First-principles data

DFT (r2SCAN) predicts that Ge substituting for Si (GeSi) (site 5 of 5) in CoPtNi2Si5 in P3m1 (site fraction 1/20) has a lattice constant a of 3.739 Å, a lattice constant c of 9.954 Å, a mean distance from the doped site to its 4 nearest neighbours of 2.351 Å and a change in volume per atom of 0.735 %.

DFT (r2SCAN) gives Cd4HgZnS6 in P3m1 a lattice constant a of 4.100 Å and a lattice constant c of 20.21 Å.